DFT results

[MS-PBEl] cubic Au2Sr (Fd-3m), at the lattice parameters of SrPd2: D(E) averaged from about 0.2 eV below to about 0.2 eV above EF = 0.573 states/eV per atom
[PBEsol] orthorhombic Ag4CaP2 (Cmmm), at 10 GPa: D(E) averaged from about 0.2 eV below to about 0.2 eV above EF = 0.235 states/eV per atom
[PBEsol] tetragonal SiVZr (P4/nmm): D(E) averaged from about 0.2 eV below to about 0.2 eV above EF = 0.488 states/eV per atom, intraband plasma frequency ωp (isotropic average) = 3.638 eV, ħω_p,ab = 3.984 eV, ħω_p,c = 2.819 eV, ⟨ρλ⟩ (orientational average) = 15.59 10⁻¹⁶ Ω m², basal-plane resistivity scaling figure of merit (ρ0λ) = 13.15 10⁻¹⁶ Ω m²
[LDA+SOC] Pt3Ni2 (C2/m): D(E) averaged from about 0.2 eV below to about 0.2 eV above EF = 1.853 states/eV per atom, max. atomic spin moment ms = 0.365 μB, maximum absolute site-resolved orbital moment m_orb = 0.036 μB